## rhombohedral Sc<sub>5</sub>AlN<sub>6</sub> (R3)
DFT (PBEsol) results
remark: doubtful
cell volume per atom: 12.6 Å³ per atom

## orthorhombic MnFePt (Fmm2), [001] axis strained uniaxially by -1.5%
DFT (PBE) results
remark: doubtful: the cell may not be fully relaxed
maximum local spin moment: 2.555 μB
uniaxial stress (tension positive): -2.487 GPa

## cubic perovskite GeTiO<sub>3</sub>
DFT (PBE) results
remark: doubtful
electron band mass: 0.28 mₑ

## Li2FeNi3O8 (R-3m), +3% uniaxial strain along [0001]
DFT (PBEsol) results
remark: doubtful
lattice parameter a: 5.618 Å
cell parameter along the c axis: 14.19 Å
ρ: 4.800 g/cc
mean nearest-neighbour (NN) spacing: 1.901 Å
minimum first-shell coordination distance d<sub>min</sub> of Li: 1.938 Å
distance from Li to its farthest first-shell neighbor: 1.965 Å